When KBaPS<sub>4</sub> (Pnma) is calculated with r2SCAN and r2SCAN+rVV10, the electronic dielectric constant is 3.83, the ionic contribution to the dielectric constant is 4.48, the refractive index is 1.96, the birefringence magnitude is 0.070, the below-gap reflectance is 0.105 and the high-frequency polarizability α<sub>∞</sub> is 22.2 Å³ per formula unit.